Computed values

compound; space group; case; functional; remark; result
Co3Pt4Ni2; No. 12; (100) surface, 7.8 Å film; HSE06 hybrid DFT; -; work function 4.36 eV
MoVTe4; No. 8; 2D sheet, 3 layers; HISS+SOC; -; calculated electronic band gap 0.00 eV
Zr2Ni3CuGa2; P3m1; (11-20) surface, 4.1 Å film; r2SCAN meta-GGA; -; "mean nearest-neighbour distance 2.450 Å; slab thickness d between the centres of the outermost atoms 2.350 Å; minimum nearest-neighbour distance 2.395 Å"
PuCo2; No. 227; Fe_{Co}, 1 in 16; N12; doubtful; "density of states within about 0.4 eV of the Fermi energy 2.339 states/eV per atom; DOS spin polarization near EF 72.22 %; net spin magnetic moment per cell 27.48 μ_B; maximum site-projected spin moment 4.972 μ_B"
Cr2Co5Ni; I4/mmm; -; DFT (PBEsol); doubtful; E_f 0.01 eV per atom
Lu4Al3GaC4; Cm; -; HSE06 hybrid DFT; -; cell volume per atom 15.4 Å^3/atom
K2MnCl4Br2; No. 139; In_{Mn}, 1 in 4; r2SCAN meta-GGA; -; substitutional energy 1.01 eV
MgSnSb; No. 1; neutral Va_{Mg} (site 1 of 2), 24-atom cell; DFT (PBEsol); -; "average nearest-neighbor outward relaxation at the defect site -0.228 Å; maximum atomic displacement in the host lattice 0.401 Å"
Rb2KRhCl6; No. 164; S_{Cl}, 1 in 18; HSE06 hybrid DFT; -; substitutional energy 2.34 eV
Hf3TiGa2Si4; No. 8; -; r2SCAN meta-GGA; -; E_f -0.57 eV per atom
Zr6FeGa2; No. 189; neutral Va_{Ga}, 27-atom cell; r2SCAN meta-GGA; -; "average nearest-neighbor outward relaxation at the defect site -0.022 Å; maximum atomic displacement in the host lattice 0.197 Å"
matlockite-type cerium oxychloride; -; neutral Li_{i}, 24-atom cell; DFT (PBEsol); -; maximum atomic displacement in the host lattice 0.047 Å